Simulation summary

Calculations on Ti on Zr's site next to interstitial F in monoclinic ZrO2 (P21/c) (charge -2, spin 1/2, about C1 symmetry, nucleus: Zr with 7 O at 2.03 to 2.33 Å, 3.74 Å from the atom with the most spin) with PBEsol on HSE06 geometries (remark: hardly checked against measurements for such a metal; the isotropic part lacks core polarization) yield a Zr-91 spin-dipolar hyperfine constant A_dip (A∥ = A_iso + 2A_dip) of -0.99 MHz.